Calculated properties

[SevenNet-l3i5 (machine-learned potential)] BaNiGa2 [R-3m], (10-10) surface, 7.2 Å film: γ_surf = 0.62 J/m²
[DFT-PBEsol] RuCo3Cu [R3m], (11-20) surface, 3.8 Å film: γ_surf = 2.69 J/m²
[SevenNet-l3i5 (machine-learned potential)] Rh5CuAl4 [P4/mmm], (110) surface, 8.4 Å film: γ_surf = 1.68 J/m²
[DFT-HSE06] TaPt5 [C2/m, No. 12], (100) face, 12.6 Å thick film (remark: doubtful: it includes the strain energy of another functional's geometry): γ_surf = 2.11 J/m²
[PBEsol+D3(BJ)] SrLaAuSTe2 [Cmcm, No. 63], (010) face, 21.6 Å thick film (remark: doubtful: it includes the strain energy of another functional's geometry): γ_surf = 0.97 J/m²
[DFT-r2SCAN] MnCoGa [I4mm, No. 107], (100) face, 4.4 Å thick film: γ_surf = 2.00 J/m²
[optB86b-vdW] Cr [Pm-3n, No. 223], (111) face, 6.8 Å thick film (remark: doubtful: it includes the strain energy of another functional's geometry): γ_surf = 3.94 J/m² [measured: Cr (bcc, Im-3m): mean surface energy 2.32 J/m² (best value, extrapolated to 0 K)]
[PET-OMat-S (machine-learned potential)] Ti2Ga [Cmcm], (001) surface, 11.3 Å film: γ_surf = 1.65 J/m²
[r²SCAN+SOC] ZrNbSb [Pnma, No. 62], (100) face, 7.3 Å thick film (remark: doubtful: it includes the strain energy of another functional's geometry): γ_surf = 2.17 J/m²
[DFT-r2SCAN] Nb3CN2 [Immm], (001) surface, 4.7 Å film: γ_surf = 2.10 J/m²
[MACE-MPA-0 (machine-learned potential)] MgCd5Te6 [Cm, No. 8], (010) face, 20.6 Å thick film: γ_surf = 0.17 J/m²
[vdW-DF-cx] Mg3N2 [P63/mmc, No. 194], (10-10) face, 6.0 Å thick film (remark: doubtful: it includes the strain energy of another functional's geometry): γ_surf = 1.44 J/m²
[DFT-PBEsol] MgBeZnTe3 [P3m1, No. 156], (11-20) face, 8.5 Å thick film: γ_surf = 0.31 J/m²
[r²SCAN+D3(BJ)] Bi2Se2Te [Immm, No. 71], (100) face, 12.7 Å thick film: γ_surf = 0.36 J/m²
[DFT-PBEsol] BaPtZn3 [Cmc21], (110) surface, 8.1 Å film: γ_surf = 0.78 J/m²
[optB88-vdW] TlAsTe2 [R3m, No. 160], (11-20) face, 8.3 Å thick film (remark: doubtful: it includes the strain energy of another functional's geometry): γ_surf = 0.35 J/m²
[DFT-PBEsol] Fe5Co3PdNi [P4mm], (110) surface, 5.7 Å film: γ_surf = 2.49 J/m²
[DFT (LDA)] TlIO4 [I41/a, No. 88], (100) face, 8.8 Å thick film (remark: doubtful: it includes the strain energy of another functional's geometry): γ_surf = 0.40 J/m²
[SevenNet-0 (machine-learned potential)] AgMnSe2 [P-3m1, No. 164], (10-10) face, 9.8 Å thick film: γ_surf = 0.25 J/m²
[DFT-r2SCAN] TiAuAl [F-43m], (110) surface, 6.4 Å film: γ_surf = 1.96 J/m²
[r²SCAN+SOC] ZrTi5C6 [C2/m, No. 12], (010) face, 13.9 Å thick film (remark: doubtful: it includes the strain energy of another functional's geometry): γ_surf = 3.81 J/m²
[PET-OMat-S (machine-learned potential)] ordered In0.2Al0.8N [I-4, No. 82], (100) face, 3.5 Å thick film: γ_surf = 3.00 J/m²
[DFT-PBEsol] CsHgInCl6 [P312], (11-20) surface, 10.1 Å film: γ_surf = 0.12 J/m²
[SevenNet-l3i5 (machine-learned potential)] Ba2CuN2 [I4/mmm], (100) surface, 4.0 Å film: γ_surf = 0.41 J/m²